Computed values

Within DFT-r2SCAN, YCoAl5 [P4/mmm] (uniaxial [100] strain of +1%) (remark: without LO-TO splitting) is found to have a maximum zone-center phonon frequency (no LO-TO splitting) of 398 cm^-1. TaP4 [C2/c] was studied in PET-MAD-S 1.6 (machine-learned potential), where its B_0 equals 129 GPa. AuBiW2O8 [P-1] was studied in PET-MAD-S 1.6+D3(BJ) (machine-learned potential), where its B_0 equals 93 GPa. Sn3S4Te2 [P3m1] was studied in DFT (LDA), where its cell volume per atom equals 24.3 Å^3/atom. Within vdW-DF-cx, HfZr3Au2 [P4mm] is found to have a formation energy per atom of -0.45 eV per atom. HfW3Se7Te [P3m1] was studied in HSE06+D3(BJ), where its electronic density of states near the Fermi level (within about 0.4 eV) equals 0.096 states/eV per atom. NbAu2 [Cmcm] was studied in DFT-r2SCAN, where its ρ_calc equals 15.53 g/cc, its average nearest-neighbour interatomic distance equals 2.850 angstrom, its unit cell dimension a equals 8.590 angstrom, its b-axis lattice constant equals 5.028 angstrom, its lattice constant c equals 4.822 angstrom and its average Au-site bond length (12 nearest neighbors) equals 2.910 angstrom. Ti3Ga [Pm-3m] was studied in DFT-PBEsol (remark: doubtful), where its average band velocity magnitude at E_F equals 2.068 10⁵ m/s. Within DFT-PBEsol, Au2AgSn2 [P-3m1] is found to have a cell volume per atom of 21.9 Å^3/atom. Within DFT-r2SCAN, InGaSbAs [P4/nmm] (remark: doubtful: the cell and its end members may not have kept one structure) is found to have a mixing enthalpy with respect to P4/nmm InGaSb2 and P4/nmm InGaAs2 of -0.684 meV/atom. Within DFT-r2SCAN, Co5Al4Ge [P4/mmm] (+1% strain along the [001] axis, no transverse cell relaxation) is found to have a lowest zone-centre optic mode frequency (negative when imaginary) of 90.58 cm^-1. Within DFT-PBEsol, RbScTe2 [R-3m] (+1% strain along the [1-100] axis, no transverse cell relaxation) (remark: doubtful) is found to have a static dielectric constant of 16.2. Ta2W2Nb [C2/m] was studied in PET-MAD-S 1.6 (machine-learned potential) (remark: without LO-TO splitting), where its maximum zone-center phonon frequency (no LO-TO splitting) equals 171 cm^-1. Within DFT-PBEsol, ZnCd5Te6 [P31m] (remark: doubtful) is found to have an orientationally averaged electronic relative permittivity ε_r,∞ of 8.711 and a long-wavelength index of refraction (isotropic average) of 2.951. rock-salt ZrN (uniaxial [001] strain of -1.2%) was studied in DFT-r2SCAN, where its room-temperature resistivity equals 13.9 uOhm cm. In experiments on unstrained ZrN (Fm-3m), the resistivity is 20 μΩ cm (ceramic). Hf2ZrN [Immm] was studied in PBEsol+SOC, where its electronic density of states near the Fermi level (within about 0.2 eV) equals 0.698 states/eV per atom. Within SCAN+rVV10, CrAu5 [Cmmm] (constrained to the WAu5 lattice) is found to have a net magnetization of 0.71 μB per atom. Within DFT-HSE06, Ca4Ga2Al [R-3m] is found to have a cell volume per atom of 28.3 Å^3/atom. Within vdW-DF-C09, AgH4MoNSe4 [I-4] is found to have a hole effective mass (harmonic mean over directions) of 0.888 m_0. WFe2Ni [I4/mmm] was studied in DFT-r2SCAN, where its electronic density of states near the Fermi level (within about 0.2 eV) equals 0.761 states/eV per atom, its average band velocity magnitude at E_F equals 3.258 10⁵ m/s, its near-E_F spin polarization equals -45.34 % and its highest spin moment of any atom equals 2.251 Bohr magnetons. Within DFT-HSE06, Rh2CuAl2 [P3m1] is found to have a lowest zone-centre optic mode frequency (negative when imaginary) of 142.7 cm^-1. HgAsAlSeTe3 [P1] was studied in DFT-PBEsol, where its B_0 equals 25 GPa. Nb3N5 [Cmcm] was studied in DFT-r2SCAN, where its formation energy per atom equals -1.08 eV per atom. Mo3Rh5 [Amm2] was studied in DFT (LDA), where its electronic density of states near the Fermi level (within about 0.4 eV) equals 0.800 states/eV per atom.